First-principles data

According to DFT (PBEsol), the band of the bend of SiH bonded to C and two Si (the lower in wavenumber of 2 such; one mode per cell) at the reacting site after the step SiH4(g) → SiH3* + H* (at the two atoms of one dimer (bare Si and bare C)) on clean Si(001)-2×1 (2.4 nm² cell) (remark: not checked against measurements; the product may have lower forms; rough, from few k-points) has an IR intensity per cell summed over both in-plane directions of 290 km/mol.
At the DFT (PBEsol) level, the band of the antisymmetric Si-O stretch of O bonded to two Si (one mode per cell) at the reacting site after the step O-H* + SiH2I2 → O-SiH2I* + HI on α-cristobalite SiO2(101) with 4.9 single silanols per nm² (1.6 nm² cell) (remark: not checked against measurements; the product may have lower forms) shows an infrared band strength per cell for out-of-plane polarisation of 300 km/mol.